Ba$_{2}$BiIn [Amm2, #38] by PW91 -> density of states within about 0.2 eV of the Fermi energy 0.632 states/eV per atom, mean carrier speed at the Fermi energy 3.114 10⁵ m/s
NiSi$_{2}$Zr [Pmn2$_{1}$, #31], (100)-oriented surface, film thickness 7.7 Å by revPBE -> density of states within about 0.2 eV of the Fermi energy 0.339 states/eV per atom
C$_{2}$MoTi [P$\bar{6}$m2, #187], (11$\bar{2}$0)-oriented surface, film thickness 7.1 Å by GGA-PBE -> density of states within about 0.2 eV of the Fermi energy 0.546 states/eV per atom
AuGeLu [P6$_{3}$mc, #186], (11$\bar{2}$0)-oriented surface, film thickness 6.7 Å by GGA-PBE -> density of states within about 0.2 eV of the Fermi energy 0.606 states/eV per atom
GaInSb$_{2}$ [Cm, #8], (010)-oriented surface, film thickness 11.4 Å by PBEsol+D3(BJ) -> density of states within about 0.2 eV of the Fermi energy 0.423 states/eV per atom
Cu$_{2}$Se$_{2}$Tl [I4/mmm, #139] by r2SCAN meta-GGA -> density of states within about 0.2 eV of the Fermi energy 0.451 states/eV per atom
La$_{3}$Sc [Imm2, #44], (100)-oriented surface, film thickness 3.6 Å by GGA-PBEsol -> density of states within about 0.2 eV of the Fermi energy 2.823 states/eV per atom
Ga (gallium) [Cmce, #64], (010)-oriented surface, film thickness 11.5 Å by GGA-PBE -> density of states within about 0.2 eV of the Fermi energy 0.568 states/eV per atom
CoNiSi4 [R-3m], (11-20) surface, 3.7 Å film by DFT-LDA (remark: doubtful) -> density of states within about 0.2 eV of the Fermi energy 0.489 states/eV per atom
MnReGe2 [P21], (001) surface, 9.6 Å film by GGA-PBEsol -> density of states within about 0.2 eV of the Fermi energy 0.652 states/eV per atom, degree of spin polarisation around E$_{F}$ -4.80 %, largest atomic spin magnetic moment 2.622 Bohr magnetons
CSTi$_{4}$ [I$\bar{4}$m2, #119], (100)-oriented surface, film thickness 4.5 Å by GGA-PBE -> density of states within about 0.2 eV of the Fermi energy 0.780 states/eV per atom
Te (tellurium) [Pm$\bar{3}$m, #221] by DFT-LDA -> density of states within about 0.2 eV of the Fermi energy 0.579 states/eV per atom, mean carrier speed at the Fermi energy 15.56 10⁵ m/s
TiNiGe2 [Pmn21] by GGA-PBE -> density of states within about 0.2 eV of the Fermi energy 0.418 states/eV per atom
Al$_{5}$Cu, film with its surfaces parallel to the (001) planes, roughly 13 Å in thickness, a {111} face of the cubic parent, outermost aluminum substituted with platinum by GGA-PBE (remark: doubtful) -> density of states within about 0.2 eV of the Fermi energy 0.291 states/eV per atom
Ti (titanium) [P6/mmm, #191], (0001)-oriented surface, film thickness 10.4 Å by GGA-PBE -> density of states within about 0.2 eV of the Fermi energy 1.397 states/eV per atom
L21 Au$_{2}$InLu by GGA-PBEsol -> density of states within about 0.2 eV of the Fermi energy 0.415 states/eV per atom, mean carrier speed at the Fermi energy 9.043 10⁵ m/s
AlMnY [P4/nmm, #129], (100)-oriented surface, film thickness 6.3 Å by DFT-LDA -> density of states within about 0.2 eV of the Fermi energy 0.827 states/eV per atom, degree of spin polarisation around E$_{F}$ 0.09 %, largest atomic spin magnetic moment 2.308 Bohr magnetons
CrB-type calcium monosilicide, (001)-oriented surface, film thickness 5.8 Å by GGA-PBE -> density of states within about 0.2 eV of the Fermi energy 1.089 states/eV per atom
Al$_{2}$Cu$_{3}$ [C2/m, #12] by GGA-PBE -> density of states within about 0.2 eV of the Fermi energy 0.199 states/eV per atom
N$_{2}$TaV [P$\bar{6}$m2, #187], (11$\bar{2}$0)-oriented surface, film thickness 5.7 Å by GGA-PBEsol -> density of states within about 0.2 eV of the Fermi energy 0.738 states/eV per atom
CoPt, film with its surfaces parallel to the (001) planes, ~9 Å slab cut parallel to {10-10} of the hexagonal parent structure, with Rh occupying the outermost Pt sites by PW91 -> density of states within about 0.2 eV of the Fermi energy 1.185 states/eV per atom, degree of spin polarisation around E$_{F}$ -46.72 %, largest atomic spin magnetic moment 1.947 Bohr magnetons
Ba$_{2}$NbS$_{6}$Ti [P$\bar{3}$m1, #164], (10$\bar{1}$0)-oriented surface, film thickness 5.8 Å by DFT-LDA -> density of states within about 0.2 eV of the Fermi energy 0.115 states/eV per atom
Rh$_{3}$Te$_{4}$ [C2/m, #12], (001)-oriented surface, film thickness 11.9 Å by GGA-PBEsol -> density of states within about 0.2 eV of the Fermi energy 0.708 states/eV per atom
SnSb (tin antimonide), film with its surfaces parallel to the (100) planes, approximately 9 Å thick, with Ge on the outermost Sn sites by GGA-PBE -> density of states within about 0.2 eV of the Fermi energy 0.524 states/eV per atom
InS$_{2}$Ta [P$\bar{6}$m2, #187], (11$\bar{2}$0)-oriented surface, film thickness 4.9 Å by GGA-PBE -> density of states within about 0.2 eV of the Fermi energy 0.464 states/eV per atom
3C-silver by r2SCAN meta-GGA (remark: doubtful) -> density of states within about 0.2 eV of the Fermi energy 0.251 states/eV per atom
Ta2AsP, (11-20) film, about 10 Å thick, with Si for the outermost As by vdW-DF-cx -> density of states within about 0.2 eV of the Fermi energy 0.506 states/eV per atom
SSeTi [P3m1, #156], 2D sheet, 1L by MS2 -> density of states within about 0.2 eV of the Fermi energy 0.201 states/eV per atom
CoCuGa$_{3}$ [P3m1, #156] by GGA-PBE -> density of states within about 0.2 eV of the Fermi energy 0.303 states/eV per atom
delta′-niobium nitride [P6$_{3}$/mmc, #194], (10$\bar{1}$0)-oriented surface, film thickness 5.2 Å by GGA-PBE -> density of states within about 0.2 eV of the Fermi energy 0.773 states/eV per atom
Bi (bismuth), film with its surfaces parallel to the (0001) planes, thickness t ≈ 8 Å by WC -> density of states within about 0.2 eV of the Fermi energy 0.124 states/eV per atom
VS$_{2}$ (vanadium disulfide) [P6$_{3}$/mmc, #194] by GGA-PBEsol -> density of states within about 0.2 eV of the Fermi energy 0.733 states/eV per atom, degree of spin polarisation around E$_{F}$ -20.77 %, largest atomic spin magnetic moment 0.414 Bohr magnetons